{"formula": "Rb3La2CeTe6", "sg": "C2/m, no. 12", "xc": "HSE", "calculated Eg [eV]": 2.22}
{"formula": "NaPdAlF6", "sg": "P-31c, no. 163", "xc": "HSE", "calculated Eg [eV]": 4.19}
{"formula": "Tl2UPu2S6", "sg": "C2/m, no. 12", "xc": "r²SCAN+rVV10", "calculated Eg [eV]": 0.24}
{"formula": "protactinium pentoxide (Pa2O5)", "sg": "C2/c, no. 15", "xc": "HSE", "calculated Eg [eV]": 4.55}